Simulation summary

Within transition-state theory on optB88-vdW//r2SCAN+rVV10, the reaction Hf(NMe2)4 → C8H23HfN4* + H* (by C-H scission; Hf(NMe2)4 = tetrakis(dimethylamido)hafnium) at a full inhibitor layer of butyltrihydroxysilane (bound by Si(nBu)(OH)3 → SiC4H11O3* + ½ H2; 5.1 per nm²) on bare Ru(0001) (1.57 nm² cell, gas at 10 Pa) (remark: not checked against measurements; from a constrained structure, not a true saddle; the final products' energy is unknown; with estimated vibrations) is found to have a log10 of the net rate per site in s⁻¹ at 150 °C, ignoring competing reactions of -81.0, a log10 of the net rate per site in s⁻¹ at 250 °C, ignoring competing reactions of -66.8 and a log10 of the net rate per site in s⁻¹ at 350 °C, ignoring competing reactions of -57.1.